DFT results

Task: estimate the r²SCAN result for LuZrNO2 in Pmma.
Answer: hole effective mass m_h* harmonically averaged over directions 0.535 m_0

Task: estimate the GGA-PBEsol result for SbTiNbO6 in P-1.
Answer: hole effective mass m_h* harmonically averaged over directions 0.931 m_0

Task: estimate the GGA-PBEsol result for ZrTi3O8 in P2 (+1.6% uniaxial strain along [001], other dimensions held).
Answer: hole effective mass m_h* harmonically averaged over directions 1.937 m_0, elastic strain energy 2.863 meV/atom and uniaxial stress (+ tensile, − compressive) 5.358 GPa

Task: estimate the GGA-PBEsol result for In2Al3P2As3 in R3m.
Answer: hole effective mass m_h* harmonically averaged over directions 0.214 m_0

Q: What does PBE+D3(BJ) give for In2Ga2SSe3 in P3m1 ((0001) in-plane biaxial strain of -1%)?
A: The hole effective mass m_h* harmonically averaged over directions is 0.373 m_0, the elastic strain energy is 1.679 meV/atom and the average in-plane stress (tensile positive) is -0.951 GPa.

Q: What does r²SCAN give for cubic K2TeBr6 in Fm-3m?
A: The hole effective mass m_h* harmonically averaged over directions is 1.494 m_0.

Q: What does r2SCAN+rVV10 give for Mo3WTe8 in Imm2 ((010) in-plane biaxial strain of -2%)?
A: The hole effective mass m_h* harmonically averaged over directions is 0.668 m_0, the elastic strain energy is 10.67 meV/atom and the average in-plane stress (tensile positive) is -3.325 GPa.

Task: estimate the GGA-PBEsol result for Li2TaNbO6 in R3 (under biaxial strain of +2% in the (0001) plane, other dimensions fixed).
Answer: hole effective mass m_h* harmonically averaged over directions 2.019 m_0, elastic strain energy 5.944 meV/atom and average in-plane stress (tensile positive) 4.868 GPa

Task: estimate the GGA-PBEsol result for NiCO3 in R-3c (remark: doubtful).
Answer: hole effective mass m_h* harmonically averaged over directions 3.062 m_0

Q: What does GGA-PBEsol give for a sheet of CdMnCl4 (+1% uniaxial strain in its plane, at right angles to a shortest lattice vector) (remark: doubtful)?
A: The hole effective mass m_h* harmonically averaged over directions is 1.378 m_0.

Task: estimate the GGA-PBEsol result for a nanosheet of As6SSe4Te4.
Answer: hole effective mass m_h* harmonically averaged over directions 0.415 m_0

Q: What does AM05 give for LaYAl2O6 in I-42m ((001) in-plane biaxial strain of -0.5%) (remark: doubtful)?
A: The hole effective mass m_h* harmonically averaged over directions is 1.060 m_0.

Task: estimate the GGA-PBEsol result for PbAl2HfO6 in Imm2.
Answer: hole effective mass m_h* harmonically averaged over directions 1.226 m_0

Q: What does GGA-PBEsol give for SrCaTi2O6 in I-42m ((001) in-plane biaxial strain of -3.6%)?
A: The hole effective mass m_h* harmonically averaged over directions is 0.818 m_0, the elastic strain energy is 31.32 meV/atom and the average in-plane stress (tensile positive) is -12.78 GPa.

Q: What does r²SCAN give for Y6ScInN8 in C2/m (under uniaxial strain of +3% in the [100] direction)?
A: The hole effective mass m_h* harmonically averaged over directions is 0.543 m_0, the elastic strain energy is 11.95 meV/atom and the uniaxial stress (+ tensile, − compressive) is 9.361 GPa.

Q: What does revTPSS give for WTeO6 in P4mm (remark: doubtful)?
A: The hole effective mass m_h* harmonically averaged over directions is 1.440 m_0.